First-principles data

crystal, method, remark, hop frequency per pathway in the easiest direction at 25 °C [s⁻¹], hop frequency per pathway in the easiest direction at 100 °C [s⁻¹], hop frequency per pathway in the easiest direction at 250 °C [s⁻¹], hop frequency per pathway in the easiest direction at 400 °C [s⁻¹]
one Ni adatom on pseudomorphic 2 ML Ni/Cu(100), transition-state theory on r²SCAN+rVV10 with PBEsol's prefactor, not checked against measurements; the added element's arrangement is assumed, 0.062, 36, 51000, 2.9e+06
individual Co adatom on Ru(0001) in the presence of 0.25 ML of coadsorbed C, transition-state theory on r²SCAN+rVV10, not checked against measurements; the added element's arrangement is assumed, 120000, 4e+06, 2.1e+08, 1.9e+09
isolated Mo adatom on Mo(110) with 0.25 ML of Mn substituted into the surface layer, transition-state theory on RPBE with PBEsol's prefactor, not checked against measurements; the added element's arrangement is assumed, 3.6, 840, 420000, 1.3e+07
isolated W adatom on W(110) with 0.25 ML of Sn substituted into the surface layer, transition-state theory on r²SCAN+rVV10, not checked against measurements; the added element's arrangement is assumed, 8.8e-28, 7.3e-20, 7.8e-11, 7.8e-06